{"formula": "H2S(ads) on freestanding ML-MoS2", "case": "coverage 0.72 × 10¹⁴ cm⁻², molecular state", "xc": "r2SCAN+rVV10", "shortest adsorbate-surface S···S contact (non-bonded) [Å]": 3.79, "largest Δd(S-H) on adsorption [Å]": 0.001}